First-principles data

half-Heusler TiNiGe [F-43m] was studied in DFT (PBEsol), where its C44 equals 99.94 GPa, its isotropic Poisson ratio (VRH) equals 0.262, its isotropic aggregate VP equals 6.421 km s⁻¹, its aggregate shear-wave velocity VS equals 3.645 km s⁻¹ and its Debye temperature (elastic) equals 493.9 K.
cubic ZrPtGe [F-43m] was studied in DFT (PBEsol), where its calculated density equals 10.33 g/cc, its mean nearest-neighbour distance equals 2.656 Å, its lattice parameter a equals 6.134 Å and its ⟨d⟩ from the Zr site to its 4 NNs equals 2.656 Å.
orthorhombic Cd2MgS3 [Imm2] was studied in DFT (PBEsol), where its calculated density equals 3.983 g/cc, its mean nearest-neighbour distance equals 2.470 Å, its lattice parameter a equals 4.089 Å, its b-axis lattice constant equals 12.24 Å, its c equals 5.754 Å and its ⟨d⟩ from the Mg site to its 4 NNs equals 2.445 Å.
tetragonal ordered CdSe0.5Te0.5 [P-4m2] was studied in PET-OMAD-S (machine-learned potential), where its C44 equals 18.96 GPa, its isotropic Poisson ratio (VRH) equals 0.362, its isotropic aggregate VP equals 3.312 km s⁻¹, its aggregate shear-wave velocity VS equals 1.539 km s⁻¹ and its Debye temperature (elastic) equals 164.0 K.
Within DFT (PBEsol), B1 CaSe (+1% biaxial strain in the (001) plane) is found to have a lowest zone-center optical phonon frequency (negative if imaginary) of 168.8 cm⁻¹, a Tr(κL)/3 at 300 K of 13.28 W m-1 K-1, a lattice thermal conductivity κ⊥ (normal to c) at 300 K of 12.60 W m-1 K-1, a lattice thermal conductivity κL along c at 300 K of 14.64 W m-1 K-1 and an isotopically pure lattice thermal conductivity κ_pure at 300 K, averaged over x, y and z of 14.39 W m-1 K-1.
trigonal Ag2In3 [P-3m1] was studied in MACE-MPA-0 (machine-learned potential), where its C44 equals 8.75 GPa, its isotropic Poisson ratio (VRH) equals 0.442, its isotropic aggregate VP equals 2.601 km s⁻¹, its aggregate shear-wave velocity VS equals 0.841 km s⁻¹ and its Debye temperature (elastic) equals 99.11 K.
tetragonal YGaN2 [P-4m2] (-0.75% biaxial strain in the (110) plane) was studied in PET-MAD-S 1.6 (machine-learned potential), where its cell volume per atom equals 14.5 Å³ per atom.
tetragonal AlBP2 [P-4m2] (-2% uniaxial strain along [100]) was studied in PBE0, where its theoretical minimum direct band gap equals 2.066 eV.
Within DFT (PBEsol), Heusler ScPd2Al is found to have a calculated density of 7.542 g/cc, a mean nearest-neighbour distance of 2.731 Å, a lattice parameter a of 6.306 Å and a ⟨d⟩ from the Pd site to its 8 NNs of 2.731 Å.
Pt was studied in DFT (PBEsol), where its resistivity ρ at 300 K equals 8.3 μΩ-cm. In experiments on it, the resistivity is 10.6 μΩ cm (face-centered cubic).
Within PBE0@PBE, rhombohedral KYTe2 [R-3m] is found to have a theoretical bandgap of 2.64 eV.
B6Sb5As [Cm] was studied in PET-OMAD-S (machine-learned potential), where its isotropic aggregate VP equals 5.741 km s⁻¹, its aggregate shear-wave velocity VS equals 3.433 km s⁻¹ and its Debye temperature (elastic) equals 439.3 K.
Within DFT (PBEsol), VTaNb2C4 [I-4m2] is found to have a calculated density of 9.193 g/cc, a mean nearest-neighbour distance of 2.168 Å, a lattice parameter a of 4.386 Å, a c of 8.749 Å and a ⟨d⟩ from the V site to its 6 NNs of 2.176 Å.
Within LDA (VWN), hexagonal WC [P-6m2] is found to have an electronic density of states near the Fermi level (within about 0.2 eV) of 0.150 states/eV per atom, a polarization-averaged intraband plasma energy of 3.383 eV, a Drude ħω_p (ab-plane component) of 3.431 eV, an unscreened plasma frequency along c of 3.285 eV, a direction-averaged resistivity scaling figure of merit (ρ0λ) of 24.01 10⁻¹⁶ Ω m² and a product of resistivity and electron mean free path in the ab plane of 22.73 10⁻¹⁶ Ω m².
rhombohedral ordered AlP0.25As0.75 [R3m] was studied in r2SCAN meta-GGA, where its conduction-band effective mass equals 0.32 m₀.
tetragonal NiAgRh2 [I4/mmm] was studied in DFT (PBE), where its electronic density of states near the Fermi level (within about 0.2 eV) equals 1.367 states/eV per atom, its mean Fermi velocity ⟨vF⟩ equals 3.091 10⁵ m/s, its spin polarisation near the Fermi level equals -2.63 % and its maximum local spin moment equals 0.577 μB.